Compound  Symmetry  System  Method  Remark  Result
WN  Pm-3m  C migration by the interstitial mechanism, on the way C takes a site of N and pushes that atom out, at the highest saddle for diffusion in three dimensions, C next to 1 N  r2SCAN meta-GGA  -  shortest C-N interatomic distance 1.38 angstrom; shortest distance from C to any N site of the undistorted host lattice 1.43 angstrom; jump length of C 2.00 angstrom
o-HfO2  Pca21, #29  fluorine-for-oxygen substitution neighboring a silicon-for-hafnium substitution (F_{O}–Si_{Hf}), charge +1, at a 3-fold site of O, C1 symmetry, atom: the defect's F, with 2 Hf as neighbours  r2SCAN meta-GGA  -  ωE (stiffest axis, all other atoms clamped) 463 1/cm; middle principal Einstein frequency of the atom with the rest of the lattice held fixed 310 1/cm; Einstein wavenumber along the softest principal axis (all other atoms fixed) 228 1/cm
β-Si3N4(0001) with 6.0 NH2/nm² and 6.0 NH/nm²  -  band of the N-H stretch of NH bonded to two Si (one mode per cell) at the reacting site before the step N-HfCl(NH2)2* + NH3 → N-Hf(NH2)3* + HCl (earlier: HfCl4 binds at N-H and loses Cl as HCl, then NH3 replaces the grafted group's Cl with NH2, releasing HCl (twice)), cell area 1.5 nm²  rev-vdW-DF2  such values missed their lab check in r2SCAN+rVV10  harmonic normal-mode frequency 3331 1/cm
amorphous In-Ga-Zn oxide (In:Ga:Zn = 1:3:6)  -  O atom (of a hydroxyl; neighbours Zn at 1.96 Å (which has 4 O), Zn at 2.01 Å (4 O); H at 0.969 Å; 0.97 Å from the defect) at interstitial H (charge -1; as a hydroxyl; nearest metals Ga at 2.3 Å, Zn at 2.3 Å, Zn at 2.6 Å, Zn at 2.7 Å and Zn at 2.8 Å)  LAK on r2SCAN geometries  such values missed their lab check; a learned potential made the glass; metals trap two of the electrons, and in HSE06 such forms are almost never as stable as charge +1  ¹⁷O NMR quadrupolar coupling parameter C_Q -6.29 MHz; asymmetry parameter η of the electric field gradient tensor 0.42
decomposition of AlI3* to AlI2* + I* over Al/Ir-terminated IrAl(110) in the presence of preadsorbed atomic chlorine (7.8 atoms/nm²)  -  surface cell area 1.02 nm²  harmonic transition-state theory on RPBE//rev-vdW-DF2  the barrier may be too high, as the path starts above the reactants' lowest state; any barrier to entering the layer is left out; the saddle is mainly another motion than the bond's breaking; may be too fast, as any rise to the separated fragments isn't counted  log₁₀ of the reaction probability per gas-surface collision at 300 °C, without blocking by the layer -17.4
reaction Ti(N(CH3)2)2Cl2* → Ti(N(CH3)2)2Cl* + Cl* on Si-terminated C54-TiSi2(111) precovered with 7.3 CH3 per nm²  -  surface cell area 1.36 nm²  harmonic transition-state theory on RPBE//rev-vdW-DF2  the layer has a lower arrangement that the search missed; the surface itself rearranges; counts from the reactant's rearranged layer; the top may be too high, as its layer is in a higher form than the reactant's; may include a further rebuilding of the surface; may be too fast, as any rise to the separated fragments isn't counted  log₁₀ of the reaction probability per gas-surface collision at 300 °C, without blocking by the layer -32.6
reaction Co(iPr-amd)* + O* → Co* + CH3CH(CH3)NC(CH3)(O)NCH(CH3)CH3* on Co(0001)  -  iPr-amd: N,N'-diisopropylacetamidinate  optB88-vdW//rev-vdW-DF2  the same calculation in rev-vdW-DF2 missed its lab check; the path's real top is probably higher; only an estimate, as no saddle converged  energy barrier measured from the isolated adsorbed reactants 2.03 eV
N_O near the a-HfO2/a-In3GaZn2O8 interface  -  2.6 Å into the a-In3GaZn2O8 from interface 1  HSE06 hybrid DFT  one site in one model; a metastable level; the glass itself may hold the carrier; this method missed its lab check  0/-1 CTL referenced to the VBM of amorphous In3GaZn2O8 1.28 eV